Nb4SiC2P (space group #187) was studied in PBEsol, where its density of states N(E) averaged over approximately EF ± 0.4 eV equals 0.358 states/eV per atom. Within r2SCAN, a N-for-O substitution (N_{O}) in Sr2TiOsO6 (space group #225) (on 1 of 18 sublattice sites) is found to have a density of states N(E) averaged over approximately EF ± 0.4 eV of 0.396 states/eV per atom. Sn substituting for In in HfAu2In (space group Fm-3m) (1 in 8) was studied in HLE17, where its density of states N(E) averaged over approximately EF ± 0.4 eV equals 0.397 states/eV per atom. Zn substituting for Ga in Sr3Ga2As4 (space group C2/m) (1 in 6) was studied in r2SCAN, where its density of states N(E) averaged over approximately EF ± 0.4 eV equals 0.227 states/eV per atom. CuGeAsS (space group #160) was studied in r2SCAN-L, where its density of states N(E) averaged over approximately EF ± 0.4 eV equals 0.106 states/eV per atom. An As-for-N substitution (As_{N}) in TaMoN (space group #129) (6.25% As substitution) was studied in r2SCAN+SOC, where its density of states N(E) averaged over approximately EF ± 0.4 eV equals 0.278 states/eV per atom. A Sn-for-In substitution (Sn_{In}) (next to 4 Sb) in In3NSb2 (space group #119) (on 1 of 15 sublattice sites) was studied in PBEsol, where its density of states N(E) averaged over approximately EF ± 0.4 eV equals 0.270 states/eV per atom. A neutral vacant Al site (Va_{Al}) in B8 aluminium phosphide (72-site supercell) was studied in HSE06, where its density of states N(E) averaged over approximately EF ± 0.4 eV equals 0.207 states/eV per atom. A Li-for-Cu substitution (Li_{Cu}) (site 1 of 2) in Y-124 (Y124) (25% Li substitution) was studied in r2SCAN, where its density of states N(E) averaged over approximately EF ± 0.4 eV equals 0.516 states/eV per atom. A neutral Y vacancy in Mg3Y2Co2 (space group Cmmm) (35-atom cell) was studied in r2SCAN+rVV10, where its density of states N(E) averaged over approximately EF ± 0.4 eV equals 0.653 states/eV per atom, its near-EF spin polarization equals -20.82 %, its cell spin magnetic moment equals 8.475 μ_B and its maximum atom-resolved spin moment equals 1.633 μ_B. A Si-for-Ga substitution (Si_{Ga}) (10-fold site) in ScFeGa3 (space group #221) (on 1 of 18 sublattice sites) was studied in r2SCAN+rVV10, where its density of states N(E) averaged over approximately EF ± 0.4 eV equals 0.434 states/eV per atom, its near-EF spin polarization equals -17.01 %, its cell spin magnetic moment equals 5.781 μ_B and its maximum atom-resolved spin moment equals 1.294 μ_B. A neutral vacant Ca site (Va_{Ca}) in CaLa3Te4 (space group #65) (32-site supercell) was studied in HSE06, where its density of states N(E) averaged over approximately EF ± 0.4 eV equals 0.431 states/eV per atom. Within r2SCAN, a Hf-for-Nb substitution (Hf_{Nb}) (site 5 of 7) in Nb13Pd3 (space group #38) (on 1 of 26 sublattice sites) is found to have a density of states N(E) averaged over approximately EF ± 0.4 eV of 0.872 states/eV per atom. Within PBEsol, Pt5SnSb (space group #123) is found to have a density of states N(E) averaged over approximately EF ± 0.4 eV of 0.389 states/eV per atom. Within PBEsol, a neutral vacant Fe site (Va_{Fe}) in MoFeRhNi (space group #119) (36-site supercell) is found to have a density of states N(E) averaged over approximately EF ± 0.4 eV of 0.873 states/eV per atom, a near-EF spin polarization of -16.13 %, a cell spin magnetic moment of 17.29 μ_B and a maximum atom-resolved spin moment of 2.187 μ_B. Within r2SCAN+SOC, a Na-for-Mo substitution (Na_{Mo}) (site 1 of 2) in molybdenum mononitride (space group #194) (25% Na substitution) is found to have a density of states N(E) averaged over approximately EF ± 0.4 eV of 0.178 states/eV per atom. Within mBEEF, the neutral H interstitial (H_{i}) in L10 TaIr (32-site supercell) is found to have a density of states N(E) averaged over approximately EF ± 0.4 eV of 0.688 states/eV per atom. Within WC, a Pt-for-Rh substitution (Pt_{Rh}) in Ba2RuRhGe2 (space group #115) (on 1 of 4 sublattice sites) is found to have a density of states N(E) averaged over approximately EF ± 0.4 eV of 0.580 states/eV per atom. W substituting for Zr in ZrNbSi2As2 (space group P4mm) (1 in 4) was studied in HSE06, where its density of states N(E) averaged over approximately EF ± 0.4 eV equals 0.218 states/eV per atom. A neutral vacant Pd site (Va_{Pd}) in Sr3Pd2As3 (space group #11) (32-site supercell) was studied in OFR2, where its density of states N(E) averaged over approximately EF ± 0.4 eV equals 0.366 states/eV per atom. Within r2SCAN, Ag6Al5 (space group #8) is found to have a density of states N(E) averaged over approximately EF ± 0.4 eV of 0.301 states/eV per atom. Within HLE17, a neutral vacant Ag site (Va_{Ag}) in Zr6AgIn (space group #200) (32-site supercell) is found to have a density of states N(E) averaged over approximately EF ± 0.4 eV of 1.170 states/eV per atom. Within HSE06, Ca2LaZn2Ga2 (space group R-3m) is found to have a density of states N(E) averaged over approximately EF ± 0.4 eV of 0.395 states/eV per atom. Sn substituting for Ga (site 2 of 3) in Sr2Rh3PtGa4 (space group P-4m2) (1 in 16) was studied in PBEsol, where its density of states N(E) averaged over approximately EF ± 0.4 eV equals 0.422 states/eV per atom.